Q: What does r2SCAN give for a Sn atom occupying an Al lattice site in Al2MgO4 spinel (space group Fd-3m)?
A: The QTAIM charge of the Sn atom with the defect in the +1 charge state is 2.55 e and the QTAIM charge of the Sn atom with the defect in the -1 charge state is 1.36 e.

Task: estimate the r2SCAN+rVV10 result for a top Sn atom (originally bonded to 5 O and 1 F) carrying 4 tfac (the surface has 4 F fewer; tfac = trifluoroacetylacetonate) on fluorinated rutile SnO2(110) (9.3 F/nm²) (surface unit cell of 1.29 nm²) (remark: a state may be metastable; crowded by its periodic images; sensitive to the slab's thickness).
Answer: Bader charge of the Sn atom 2.67 e, Σq_Bader over the ligands -2.54 e, outward atomic displacement of Sn 4.55 angstrom and number of unbroken bonds between the Sn atom and the surface 0